When the band of the antisymmetric Hf-Cl stretch of Cl bonded to Hf (mixed with the torsion of OH bonded to Si; one mode per cell) at the reacting site before the step O-HfCl3* + H → O-HfCl2* + HCl (earlier: HfCl4 binds at O-H and loses Cl as HCl) on α-cristobalite SiO2(101) with 4.9 single silanols per nm² (1.6 nm² cell) is calculated with r2SCAN+rVV10 (remark: not checked against measurements; less sure, as it couples to atoms that were held), the infrared intensity (per cell, field normal to the surface) is 6.2 km/mol.